Relaxed structures from a DFT study of the etch step (*Ge)(*Si)SiF2 + HF(g) + H2O(g) → (*Ge)SiF3 + *SiH + H2O(g) (HF breaking the Si-Si back bond, with H2O as the proton's relay; once the site has reacted with 1 HF) on Si0.5Ge0.5(100)-(2×1), with one H on each dimer atom

They can include metastable forms, forms that only their symmetry keeps from distorting, and reference structures, such as a clean host or a free molecule. Many lattices were held, and may come from another functional. Learned potentials proposed many of the starting structures, and made any amorphous part.

A slab (3 F, 28 Ge, 27 H, 1 O and 28 Si atoms), relaxed in r2SCAN+rVV10 with the first 32 atoms held:
87
Lattice="11.0667 0 0 0 11.0667 0 0 0 25" pbc="T T F"
H 3.598 0.842 6.015
H 9.121 0.841 6.005
H 4.704 1.916 6.021
H 10.257 1.954 6.036
H 0.807 3.582 6.037
H 6.372 3.599 6.016
H 1.93 4.685 6.029
H 7.483 4.721 6.046
H 9.133 6.326 6.044
H 3.584 6.371 6
H 4.724 7.489 6.036
H 10.237 7.505 6.044
H 0.831 9.102 6.049
H 6.342 9.119 6.042
H 1.928 10.234 6.016
H 7.467 10.225 6.018
Ge 2.767 0 6.959
Ge 8.3 0 6.959
Si 0 2.767 6.959
Ge 5.533 2.767 6.959
Ge 2.767 5.533 6.959
Si 8.3 5.533 6.959
Si 0 8.3 6.959
Si 5.533 8.3 6.959
Si 1.383 1.383 8.343
Ge 6.917 1.383 8.343
Si 4.15 4.15 8.343
Ge 9.683 4.15 8.343
Si 1.383 6.917 8.343
Si 6.917 6.917 8.343
Ge 4.15 9.683 8.343
Ge 9.683 9.683 8.343
Si 2.744 2.798 9.674
Si 0.033 5.517 9.703
Ge 5.527 5.542 9.73
Ge 2.754 8.283 9.741
Si 8.264 8.278 9.691
Si 5.545 11.058 9.718
Ge 11.063 0.05 9.765
Ge 8.333 2.744 9.796
Ge 4.149 1.406 11.034
Ge 9.636 6.865 11.041
Si 1.361 4.121 11.085
Si 6.935 4.177 11.071
Si 1.401 9.707 11.059
Ge 6.905 9.656 11.134
Si 9.713 1.401 11.242
Ge 4.155 6.928 11.233
Ge 5.579 2.819 12.437
Ge 11.051 8.323 12.358
Si 2.771 11.062 12.369
Si 8.229 5.507 12.455
Si 0.059 2.786 12.553
Ge 2.681 5.486 12.571
Si 5.544 8.333 12.635
Ge 8.32 11.029 12.607
Si 1.45 1.295 13.816
Ge 4.153 4.101 13.93
Ge 9.67 4.21 13.89
Si 6.973 6.901 13.898
Ge 1.272 6.975 13.922
Si 9.778 9.61 13.895
Si 4.086 9.784 13.851
Ge 6.866 1.407 13.961
Si 4.985 0.478 15.117
Ge 2.247 8.877 15.102
Si 0.5 10.597 15.053
Ge 3.235 2.191 15.155
Si 5.511 5.588 15.197
Si 10.522 6.059 15.166
Ge 8.817 7.816 15.162
Ge 8.524 2.583 15.299
H 9.599 1.499 15.558
F 4.514 6.56 16.004
F 6.255 4.681 16.275
H 5.327 0.094 16.524
H 0.187 10.975 16.461
H 2.82 2.53 16.602
H 10.882 5.672 16.56
H 8.444 8.253 16.584
H 2.589 8.55 16.577
H 8.074 3.106 16.664
H 4.311 8.369 17.422
H 5.251 9.569 17.569
F 6.808 6.921 17.77
H 6.168 7.628 17.882
O 5.032 8.716 17.967

A slab (3 F, 28 Ge, 27 H, 1 O and 28 Si atoms), relaxed in r2SCAN+rVV10 with the first 32 atoms held:
87
Lattice="11.0667 0 0 0 11.0667 0 0 0 25" pbc="T T F"
H 3.598 0.842 6.015
H 9.121 0.841 6.005
H 4.704 1.916 6.021
H 10.257 1.954 6.036
H 0.807 3.582 6.037
H 6.372 3.599 6.016
H 1.93 4.685 6.029
H 7.483 4.721 6.046
H 9.133 6.326 6.044
H 3.584 6.371 6
H 4.724 7.489 6.036
H 10.237 7.505 6.044
H 0.831 9.102 6.049
H 6.342 9.119 6.042
H 1.928 10.234 6.016
H 7.467 10.225 6.018
Ge 2.767 0 6.959
Ge 8.3 0 6.959
Si 0 2.767 6.959
Ge 5.533 2.767 6.959
Ge 2.767 5.533 6.959
Si 8.3 5.533 6.959
Si 0 8.3 6.959
Si 5.533 8.3 6.959
Si 1.383 1.383 8.343
Ge 6.917 1.383 8.343
Si 4.15 4.15 8.343
Ge 9.683 4.15 8.343
Si 1.383 6.917 8.343
Si 6.917 6.917 8.343
Ge 4.15 9.683 8.343
Ge 9.683 9.683 8.343
Si 5.536 0.018 9.72
Si 2.746 2.803 9.683
Si 0.065 5.508 9.702
Ge 5.524 5.536 9.732
Ge 2.754 8.266 9.741
Si 8.264 8.286 9.683
Ge 11.058 0.046 9.762
Ge 8.318 2.739 9.795
Ge 9.673 6.877 10.996
Si 1.399 9.695 11.042
Ge 4.147 1.435 11.066
Si 1.393 4.125 11.126
Si 6.925 4.172 11.081
Ge 6.901 9.682 11.11
Si 9.698 1.394 11.232
Ge 4.16 6.919 11.242
Si 2.768 11.036 12.344
Si 8.276 5.521 12.374
Ge 11.053 8.319 12.36
Si 0.043 2.769 12.536
Ge 5.597 2.831 12.515
Si 5.535 8.372 12.587
Ge 8.313 11.021 12.615
Ge 2.725 5.49 12.66
Si 7.003 6.94 13.734
Si 1.381 1.22 13.75
Si 4.072 9.769 13.842
Ge 9.655 4.205 13.851
Ge 1.264 6.98 13.945
Si 9.746 9.573 13.905
Ge 6.839 1.359 13.996
Ge 4.118 4.017 14.08
H 6.099 6.004 14.44
Si 0.455 10.57 15.047
Ge 3.116 2.048 15.13
Ge 8.776 7.753 15.125
Ge 2.233 8.883 15.113
Si 4.945 0.425 15.155
Si 10.509 6.03 15.151
Ge 8.372 2.72 15.298
H 9.382 1.782 15.995
Si 4.798 4.839 16.232
H 7.659 3.518 16.404
O 5.521 8.358 16.359
H 0.143 11.011 16.437
H 2.601 2.359 16.549
H 10.853 5.641 16.549
H 5.262 0.048 16.556
H 8.355 8.144 16.557
H 2.603 8.571 16.585
F 6.162 5.552 16.663
F 3.671 5.86 16.709
H 6.052 7.637 16.717
H 4.637 8.2 16.713
F 4.767 3.616 17.245

A slab (3 F, 28 Ge, 27 H, 1 O and 28 Si atoms), relaxed in r2SCAN+rVV10 with the first 32 atoms held:
87
Lattice="11.0667 0 0 0 11.0667 0 0 0 25" pbc="T T F"
H 3.598 0.842 6.015
H 9.121 0.841 6.005
H 4.704 1.916 6.021
H 10.257 1.954 6.036
H 0.807 3.582 6.037
H 6.372 3.599 6.016
H 1.93 4.685 6.029
H 7.483 4.721 6.046
H 9.133 6.326 6.044
H 3.584 6.371 6
H 4.724 7.489 6.036
H 10.237 7.505 6.044
H 0.831 9.102 6.049
H 6.342 9.119 6.042
H 1.928 10.234 6.016
H 7.467 10.225 6.018
Ge 2.767 0 6.959
Ge 8.3 0 6.959
Si 0 2.767 6.959
Ge 5.533 2.767 6.959
Ge 2.767 5.533 6.959
Si 8.3 5.533 6.959
Si 0 8.3 6.959
Si 5.533 8.3 6.959
Si 1.383 1.383 8.343
Ge 6.917 1.383 8.343
Si 4.15 4.15 8.343
Ge 9.683 4.15 8.343
Si 1.383 6.917 8.343
Si 6.917 6.917 8.343
Ge 4.15 9.683 8.343
Ge 9.683 9.683 8.343
Si 2.745 2.8 9.674
Si 0.04 5.517 9.704
Ge 5.53 5.539 9.727
Ge 2.751 8.283 9.744
Si 8.265 8.28 9.691
Si 5.542 11.065 9.72
Ge 11.059 0.046 9.763
Ge 8.333 2.735 9.795
Ge 4.148 1.416 11.042
Ge 9.65 6.873 11.036
Si 1.37 4.122 11.09
Si 6.932 4.166 11.066
Si 1.394 9.707 11.061
Ge 6.91 9.668 11.131
Si 9.703 1.383 11.243
Ge 4.165 6.932 11.227
Si 8.249 5.492 12.425
Ge 11.046 8.332 12.378
Si 2.765 11.065 12.363
Si 0.056 2.767 12.531
Ge 5.594 2.812 12.456
Ge 2.703 5.493 12.574
Si 5.544 8.352 12.623
Ge 8.312 11.019 12.637
Si 1.433 1.29 13.804
Si 6.997 6.904 13.841
Si 4.076 9.796 13.847
Ge 9.668 4.176 13.86
Ge 1.297 6.986 13.921
Si 9.769 9.601 13.941
Ge 6.847 1.387 13.993
Ge 4.16 4.095 13.952
Si 4.947 0.486 15.141
Ge 3.204 2.192 15.149
Si 5.496 5.667 15.147
Si 10.562 6 15.122
Ge 8.854 7.737 15.148
Ge 2.252 8.89 15.123
Si 0.497 10.602 15.074
Ge 8.482 2.609 15.307
H 9.547 1.575 15.725
F 4.504 6.753 15.833
F 6.217 5.039 16.436
H 10.9 5.619 16.525
F 7.66 10.461 16.465
H 0.192 11.005 16.475
H 5.175 0.107 16.56
H 2.768 2.539 16.59
H 7.945 3.267 16.584
H 8.499 8.008 16.622
H 2.635 8.581 16.589
H 7.019 9.841 16.819
H 5.231 8.462 16.893
O 5.985 8.756 17.423
H 6.43 7.942 17.685

A slab (3 F, 28 Ge, 27 H, 1 O and 28 Si atoms), relaxed in r2SCAN+rVV10 with the first 32 atoms held:
87
Lattice="11.0667 0 0 0 11.0667 0 0 0 25" pbc="T T F"
H 3.598 0.842 6.015
H 9.121 0.841 6.005
H 4.704 1.916 6.021
H 10.257 1.954 6.036
H 0.807 3.582 6.037
H 6.372 3.599 6.016
H 1.93 4.685 6.029
H 7.483 4.721 6.046
H 9.133 6.326 6.044
H 3.584 6.371 6
H 4.724 7.489 6.036
H 10.237 7.505 6.044
H 0.831 9.102 6.049
H 6.342 9.119 6.042
H 1.928 10.234 6.016
H 7.467 10.225 6.018
Ge 2.767 0 6.959
Ge 8.3 0 6.959
Si 0 2.767 6.959
Ge 5.533 2.767 6.959
Ge 2.767 5.533 6.959
Si 8.3 5.533 6.959
Si 0 8.3 6.959
Si 5.533 8.3 6.959
Si 1.383 1.383 8.343
Ge 6.917 1.383 8.343
Si 4.15 4.15 8.343
Ge 9.683 4.15 8.343
Si 1.383 6.917 8.343
Si 6.917 6.917 8.343
Ge 4.15 9.683 8.343
Ge 9.683 9.683 8.343
Si 2.743 2.799 9.673
Si 0.035 5.518 9.705
Ge 5.529 5.544 9.728
Ge 2.754 8.283 9.745
Si 8.264 8.279 9.692
Si 5.543 11.062 9.719
Ge 11.063 0.045 9.763
Ge 8.333 2.738 9.794
Ge 4.139 1.404 11.036
Ge 9.637 6.867 11.042
Si 1.37 4.127 11.088
Si 6.933 4.169 11.063
Si 1.397 9.707 11.063
Ge 6.902 9.659 11.133
Si 9.706 1.386 11.237
Ge 4.17 6.941 11.234
Ge 5.577 2.815 12.431
Si 8.224 5.504 12.441
Ge 11.054 8.318 12.368
Si 2.769 11.055 12.376
Si 0.057 2.768 12.529
Ge 2.707 5.495 12.568
Si 5.545 8.355 12.647
Ge 8.315 11.014 12.621
Si 1.435 1.295 13.805
Ge 9.682 4.2 13.849
Ge 4.172 4.102 13.934
Si 6.981 6.908 13.883
Ge 1.309 6.989 13.92
Si 9.774 9.592 13.921
Si 4.08 9.795 13.876
Ge 6.838 1.39 13.959
Si 4.942 0.506 15.139
Ge 3.207 2.215 15.136
Si 10.577 6.012 15.128
Ge 2.263 8.879 15.146
Si 0.506 10.59 15.057
Si 5.462 5.671 15.181
Ge 8.857 7.735 15.152
Ge 8.467 2.636 15.268
H 9.517 1.583 15.712
F 4.385 6.671 15.818
F 6.125 8.895 16.281
F 6.176 4.99 16.44
H 10.917 5.615 16.525
H 0.161 10.992 16.457
H 5.219 0.204 16.569
H 2.773 2.567 16.576
H 7.922 3.249 16.568
H 8.541 8.043 16.626
H 2.613 8.569 16.612
H 6.76 9.504 16.665
H 8.705 10.532 16.865
H 7.548 0.404 17.241
O 7.827 10.547 17.267

A slab (3 F, 28 Ge, 27 H, 1 O and 28 Si atoms), relaxed in r2SCAN+rVV10 with the first 32 atoms held:
87
Lattice="11.0667 0 0 0 11.0667 0 0 0 25" pbc="T T F"
H 3.598 0.842 6.015
H 9.121 0.841 6.005
H 4.704 1.916 6.021
H 10.257 1.954 6.036
H 0.807 3.582 6.037
H 6.372 3.599 6.016
H 1.93 4.685 6.029
H 7.483 4.721 6.046
H 9.133 6.326 6.044
H 3.584 6.371 6
H 4.724 7.489 6.036
H 10.237 7.505 6.044
H 0.831 9.102 6.049
H 6.342 9.119 6.042
H 1.928 10.234 6.016
H 7.467 10.225 6.018
Ge 2.767 0 6.959
Ge 8.3 0 6.959
Si 0 2.767 6.959
Ge 5.533 2.767 6.959
Ge 2.767 5.533 6.959
Si 8.3 5.533 6.959
Si 0 8.3 6.959
Si 5.533 8.3 6.959
Si 1.383 1.383 8.343
Ge 6.917 1.383 8.343
Si 4.15 4.15 8.343
Ge 9.683 4.15 8.343
Si 1.383 6.917 8.343
Si 6.917 6.917 8.343
Ge 4.15 9.683 8.343
Ge 9.683 9.683 8.343
Si 2.746 2.798 9.674
Si 0.04 5.517 9.701
Ge 5.529 5.541 9.727
Ge 2.749 8.285 9.743
Si 8.266 8.278 9.692
Si 5.544 11.064 9.721
Ge 11.06 0.046 9.765
Ge 8.333 2.734 9.794
Ge 4.15 1.414 11.044
Ge 9.653 6.872 11.037
Si 1.366 4.119 11.086
Si 6.933 4.167 11.062
Si 1.394 9.707 11.065
Ge 6.91 9.665 11.132
Si 9.701 1.382 11.244
Ge 4.161 6.936 11.225
Si 8.254 5.487 12.421
Ge 11.042 8.335 12.382
Si 2.77 11.062 12.367
Si 0.053 2.767 12.531
Ge 5.591 2.82 12.453
Ge 2.692 5.499 12.564
Si 5.544 8.35 12.624
Ge 8.308 11.018 12.639
Si 1.428 1.285 13.802
Si 7.002 6.901 13.829
Ge 4.146 4.108 13.938
Ge 9.668 4.176 13.867
Ge 1.289 6.981 13.921
Si 9.763 9.598 13.949
Si 4.082 9.794 13.858
Ge 6.849 1.397 13.991
Si 4.941 0.508 15.13
Ge 3.195 2.205 15.135
Si 5.552 5.61 15.135
Si 10.553 6.004 15.131
Ge 2.258 8.878 15.123
Si 0.5 10.593 15.076
Ge 8.841 7.739 15.159
Ge 8.527 2.563 15.301
H 9.609 1.496 15.574
F 4.658 6.669 15.986
F 6.341 4.836 16.294
F 7.641 10.438 16.417
H 10.905 5.618 16.528
H 0.204 10.994 16.48
H 5.168 0.186 16.563
H 2.77 2.545 16.58
H 8.441 8 16.621
H 2.647 8.56 16.588
H 8.085 3.128 16.654
H 7.015 9.809 16.79
H 5.56 8.09 16.941
O 5.918 8.841 17.439
H 5.145 9.367 17.673

A slab (3 F, 28 Ge, 25 H and 28 Si atoms), relaxed in r2SCAN+rVV10 with the first 32 atoms held:
84
Lattice="11.0667 0 0 0 11.0667 0 0 0 25" pbc="T T F"
H 3.598 0.842 6.015
H 9.121 0.841 6.005
H 4.704 1.916 6.021
H 10.257 1.954 6.036
H 0.807 3.582 6.037
H 6.372 3.599 6.016
H 1.93 4.685 6.029
H 7.483 4.721 6.046
H 9.133 6.326 6.044
H 3.584 6.371 6
H 4.724 7.489 6.036
H 10.237 7.505 6.044
H 0.831 9.102 6.049
H 6.342 9.119 6.042
H 1.928 10.234 6.016
H 7.467 10.225 6.018
Ge 2.767 0 6.959
Ge 8.3 0 6.959
Si 0 2.767 6.959
Ge 5.533 2.767 6.959
Ge 2.767 5.533 6.959
Si 8.3 5.533 6.959
Si 0 8.3 6.959
Si 5.533 8.3 6.959
Si 1.383 1.383 8.343
Ge 6.917 1.383 8.343
Si 4.15 4.15 8.343
Ge 9.683 4.15 8.343
Si 1.383 6.917 8.343
Si 6.917 6.917 8.343
Ge 4.15 9.683 8.343
Ge 9.683 9.683 8.343
Si 5.538 0.008 9.736
Si 2.745 2.801 9.679
Si 0.051 5.513 9.686
Ge 5.527 5.537 9.729
Ge 2.755 8.273 9.744
Si 8.259 8.29 9.687
Ge 11.062 0.047 9.762
Ge 8.325 2.736 9.796
Ge 9.686 6.895 10.989
Ge 4.157 1.45 11.073
Si 1.354 4.115 11.087
Si 6.946 4.186 11.073
Si 1.408 9.71 11.051
Ge 6.89 9.653 11.147
Si 9.705 1.389 11.237
Ge 4.15 6.907 11.238
Si 8.317 5.521 12.364
Ge 11.057 8.339 12.364
Si 2.783 11.051 12.359
Si 0.055 2.761 12.546
Ge 5.607 2.871 12.511
Ge 2.659 5.481 12.588
Si 5.531 8.306 12.639
Ge 8.311 11.029 12.619
Si 1.412 1.237 13.79
Si 7.057 6.881 13.78
Si 4.073 9.761 13.849
Ge 9.681 4.21 13.853
Ge 1.271 6.995 13.936
Si 9.754 9.595 13.911
Ge 6.859 1.396 13.988
Ge 4.058 4.059 14.004
H 6.357 5.839 14.583
Si 4.979 0.431 15.13
Ge 3.176 2.084 15.147
Ge 8.808 7.772 15.141
Ge 2.238 8.891 15.138
Si 0.465 10.581 15.06
Si 10.533 6.039 15.156
Ge 8.344 2.789 15.311
F 4.611 6.957 15.797
Si 4.373 5.389 15.939
H 9.311 1.887 16.108
H 7.565 3.654 16.316
H 0.138 11.017 16.448
H 5.308 0.019 16.524
H 10.879 5.642 16.55
H 2.752 2.427 16.59
H 8.346 8.154 16.561
H 2.598 8.583 16.604
F 2.97 5.307 16.686
F 5.449 4.868 16.976
